Calculated properties

## CsSbO3 [R-3]
r2SCAN meta-GGA results
density: 5.03 g/cm³
energy above competing phases: -9 meV/atom
cohesive energy: 4.06 eV/atom

## Rb2Mo3O10 [Pnma]
r2SCAN+U+rVV10 results
density: 4.50 g/cm³
energy above competing phases: 1 meV/atom

## AlCrO3 [R-3]
r2SCAN meta-GGA results
density: 4.64 g/cm³
energy above competing phases: 17 meV/atom
cohesive energy: 5.98 eV/atom

## HoNi5Si3 [Pnma]
r2SCAN meta-GGA results
density: 7.89 g/cm³
energy above competing phases: -17 meV/atom
states at Fermi level: 0.43 per eV per atom

## Ba5Ge3 [P4/ncc]
r2SCAN meta-GGA results
density: 4.91 g/cm³
energy above competing phases: 14 meV/atom
cohesive energy: 3.37 eV/atom
states at Fermi level: 0.17 per eV per atom

## Li4BaCa2Si2N6 [C2/m]
r2SCAN meta-GGA results
density: 3.38 g/cm³
energy above competing phases: 119 meV/atom
cohesive energy: 4.36 eV/atom

## Ir2CuB [Cmcm]
r2SCAN meta-GGA results
density: 16.14 g/cm³
energy above competing phases: 25 meV/atom
cohesive energy: 6.20 eV/atom
states at Fermi level: 0.61 per eV per atom

## RbLiScHfO3N [Pmma]
r2SCAN+rVV10 results
density: 6.19 g/cm³
energy above competing phases: 87 meV/atom
cohesive energy: 6.00 eV/atom

## Li3SrCaPN4 [P21]
r2SCAN meta-GGA results
density: 3.22 g/cm³
energy above competing phases: -25 meV/atom
cohesive energy: 4.13 eV/atom

## BaPr2Lu2O7 [P21]
r2SCAN meta-GGA results
density: 7.69 g/cm³
energy above competing phases: 29 meV/atom

## KNa2Cu2AgAs2 [C2/m]
r2SCAN meta-GGA results
density: 4.51 g/cm³
energy above competing phases: -7 meV/atom
cohesive energy: 2.84 eV/atom

## Nd4B4C4TeSe2 [Cmce]
r2SCAN+rVV10 results
density: 6.65 g/cm³
energy above competing phases: 50 meV/atom
states at Fermi level: 0.26 per eV per atom

## BaAu2GeS4 [I222]
r2SCAN meta-GGA results
density: 5.97 g/cm³
energy above competing phases: 12 meV/atom
cohesive energy: 3.95 eV/atom

## LiMg3Ir2GaGe [P-3m1]
r2SCAN+rVV10 results
density: 7.52 g/cm³
energy above competing phases: 38 meV/atom
cohesive energy: 4.12 eV/atom
states at Fermi level: 0.48 per eV per atom

## Mn2RuAg [P4/mmm]
r2SCAN meta-GGA results
density: 8.89 g/cm³
energy above competing phases: 33 meV/atom
cohesive energy: 3.98 eV/atom
states at Fermi level: 0.59 per eV per atom

## LuNiAs [F-43m]
r2SCAN meta-GGA results
density: 9.70 g/cm³
energy above competing phases: 113 meV/atom
cohesive energy: 4.97 eV/atom

## Ta8Ni15Pt8 [P-4m2], no spin
r2SCAN meta-GGA results
density: 15.30 g/cm³
cohesive energy: 6.28 eV/atom
states at Fermi level: 0.451 per eV per atom

## MnCr2N3 [P6322]
r2SCAN meta-GGA results
density: 6.17 g/cm³
energy above competing phases: 75 meV/atom
cohesive energy: 4.79 eV/atom
states at Fermi level: 0.18 per eV per atom

## FeNi4Pt4Au2 [R-3m]
r2SCAN meta-GGA results
density: 15.71 g/cm³
energy above competing phases: 113 meV/atom
cohesive energy: 4.86 eV/atom
states at Fermi level: 0.72 per eV per atom

## Nb7Mo2O9 [P4/mmm]
r2SCAN meta-GGA results
density: 7.38 g/cm³
cohesive energy: 6.59 eV/atom
states at Fermi level: 0.278 per eV per atom

## Mg6NiFeO8 [P4/mmm]
r2SCAN+U results
density: 4.29 g/cm³
energy above competing phases: 16 meV/atom

## cubic tantalum carbide
r2SCAN meta-GGA results
density: 14.43 g/cm³
energy above competing phases: -30 meV/atom
cohesive energy: 8.44 eV/atom
states at Fermi level: 0.30 per eV per atom
experimental value: density = 14.3 g/cm³ (298 K), cohesive energy = 1635 kJ/mol (B1)

## Ca26GeS27 [Fm-3m]
r2SCAN meta-GGA results
density: 2.65 g/cm³
energy above competing phases: 13 meV/atom
cohesive energy: 4.92 eV/atom

## aluminum oxyfluoride (AlOF) [Pnma]
r2SCAN meta-GGA results
density: 3.33 g/cm³
energy above competing phases: 35 meV/atom
cohesive energy: 5.96 eV/atom